Computed values

Task: estimate the ωB97M-V//ωB97X-D3(BJ) result for the vapor-phase protonolysis of Nb(N(CH₃)₂)5 with HCl, yielding Nb(N(CH₃)₂)4Cl + HN(CH₃)₂ (remark: this method missed its lab check on transition metals' reaction enthalpies).
Answer: ΔH_rxn at 298 K -98.3 kJ/mol, molar Gibbs energy change on reaction at 100 °C and a pressure of 1 bar -122.0 kJ/mol, molar Gibbs energy change on reaction at 200 °C and a pressure of 1 bar -127.2 kJ/mol, molar Gibbs energy change on reaction at 300 °C and a pressure of 1 bar -132.1 kJ/mol and molar Gibbs energy change on reaction at 400 °C and a pressure of 1 bar -136.7 kJ/mol

Q: What does ωB97M-V/SMD//B3LYP-D4 give for the splitting of the Si–Si bond of the SiGeSn model cluster Si(SiH₃)(SnH₃)(OH)-SiH₃ in water with HF₂⁻ as the etching species (associative attack at 1 molar etchant, with 3 more water molecules included explicitly) (remark: this method missed its lab check)?
A: The gas-phase electronic component of the free-energy barrier at 25 °C is -58.7 kJ/mol, the continuum solvation contribution to ΔG‡ at 25 °C is 71.2 kJ/mol, the vibrational zero-point term in the activation Gibbs energy at T = 25 °C is -1.0 kJ/mol, the ΔH‡_thermal (25 °C, excl. ZPE) is -2.8 kJ/mol and the activation entropy term −TΔS‡ at 25 °C is 61.4 kJ/mol.

Task: estimate the RPBE result for Si/Ir(110) (single adatom) (remark: not checked against measurements).
Answer: atomic adsorption energy with respect to the isolated atom (negative means binding) -6.091 eV

Task: estimate the HSE06 on r2SCAN geometries result for an O atom (bonded to 4 Zn; 3.23 Å from the defect) at an O vacancy (charge +2; the missing O was bonded to 2 In and 2 Zn; nearest metals Zn at 2.1 Å, In at 2.2 Å, In at 2.6 Å, Zn at 2.8 Å and Zn at 3.1 Å) in amorphous phase of In-Ga-Zn-O with 5:1:6 cation stoichiometry (remark: such values missed their lab check; a learned potential made the glass; the sign means little, as η is near 1).
Answer: ¹⁷O quadrupole coupling constant (C_Q) -3.40 MHz

Q: What does PBEsol on HSE06 geometries give for a N-for-O substitution adjacent to an Al monovacancy (N_O–V_Al) in θ-aluminum(III) oxide (C2/m) (charge -2, spin 1, on the Al site with 4 O at a mean 1.77 Å and the O site with 3 Al at a mean 1.83 Å, about Cs symmetry, nucleus: O with 4 Al at 1.81 to 2.09 Å, 2.44 Å from the atom with the most spin)?
A: The ¹⁷O isotropic hyperfine coupling constant is -21.8 MHz, the ¹⁷O anisotropic HFCC A_aniso (A∥ = A_iso + 2A_aniso) is -7.24 MHz, the CQ(¹⁷O) is -1.57 MHz and the ∫(ρ↑ − ρ↓) dV over the atom's Voronoi cell is 0.088 electrons.

Task: estimate the B3LYP-D4/C-PCM result for the bond-cleaving attack of water, assisted by NH₃, on the Si–O bond of the SiON cluster model Si(NH₂)₂(OH)-OSiH₃ in the aqueous phase (associative attack at 1 molar etchant, with 3 more water molecules included explicitly) (remark: this method missed its lab check; probably overstates the barrier, as another protonated group would leave first).
Answer: Gibbs energy change at 25 °C on going from the structure at the foot of the ωB97M-V barrier to the one at its top 85.9 kJ/mol

Task: estimate the r2SCAN ΔSCF result for an In atom (neighbours O at 2.07, 2.08, 2.08, 2.17 and 2.17 Å; nearest metal Ga at 3.08 Å) in amorphous In-Ga-O with In:Ga = 1:1 (pristine structure from quench run 6) (remark: not checked against measurements; a learned potential made the glass).
Answer: ΔBE(In 3d) relative to the In mean in the defect-free film 0.10 eV

Q: What does rev-vdW-DF2 give for the band of the Hf-Si stretch of Si bonded to three Ge and Hf (mixed with the motion of the slab's own bonds; one mode per cell) at the reacting site after the step Si-H* + HfCl4 → Si-HfCl3* + HCl on (2×1)-reconstructed Si₀.₅Ge₀.₅(100) surface with each dimer atom capped by a single H (cell area 1.2 nm²) (remark: not checked against measurements; one random arrangement of the alloy; the product may have lower forms; less sure, as it couples to atoms that were held)?
A: The IR intensity per cell with the field normal to the surface is 5.4 km/mol.